Simulation summary

With PBEsol, we obtain for LuPtP in P-6m2 (cell parameters taken from YPtP) a density of states within about 0.2 eV of the Fermi energy of 0.361 states/eV per atom and an average band velocity magnitude at E_F of 6.081 10⁵ m/s.

Calculations on ZrRhAl2 in P4/mmm with PET-MAD-S 1.6 (machine-learned potential) yield a volume per atom of 16 Å3/atom.

With r2SCAN, we obtain for CaSiTeO6 in P-6c2 (+4.5% uniaxial strain along [0001], other dimensions held) an energy difference ΔE with respect to the unstrained lattice of 11.57 meV/atom and an axial stress under uniaxial loading (tensile positive) of 6.629 GPa.

With PET-MAD-S 1.6 (machine-learned potential), we obtain for GaAl3P2As2 in Pmm2 (under 4.5 GPa) a volume per atom of 20 Å3/atom.

With HSE06, we obtain for CuGaSn2O6 in R3 (remark: doubtful) a calculated minimum vertical band gap of 0.589 eV.

With HSE06, we obtain for pyrochlore Lu2V2O7 in Fd-3m (at 6 GPa) a volume per atom of 11 Å3/atom.

Calculations on CdHg6Se5Te2 in R3m with SevenNet-l3i5 (machine-learned potential) yield a volume per atom of 32 Å3/atom.

With HSE06, we obtain for AuVO3 in R-3 a volume per atom of 12 Å3/atom.

With HSE06, we obtain for Zn3CdBi2P2N8 in P1 (on the lattice of Zn3CdIn2P2N8) a mean NN distance of 1.805 Å and an average nearest-neighbor distance at the 4-coordinate Bi site of 2.327 Å.

With rev-vdW-DF2, we obtain for ZrRu2In in Fm-3m a ΔH_f of -0.3 eV/atom.

Calculations on CrB-type YSi with PBEsol yield a density of states within about 0.2 eV of the Fermi energy of 0.532 states/eV per atom and an average band velocity magnitude at E_F of 4.329 10⁵ m/s.

Calculations on TlHGeF6 in P1 (cell parameters taken from TlHSnF6) with PBEsol (remark: without LO-TO splitting) yield a highest Γ-point phonon frequency of 2174 cm-1.